CuHf2P3 (space group #115) by HSE06 → density of states within about 0.2 eV of the Fermi energy 0.212 states/eV per atom, G_VRH 44.72 GPa, Hill-averaged Young's modulus 120.9 GPa, elastic constant C11 226.4 GPa, elastic constant C12 103.7 GPa, elastic constant C13 84.86 GPa
Nb3B4 (space group Immm) by HSE03 → density of states within about 0.2 eV of the Fermi energy 0.262 states/eV per atom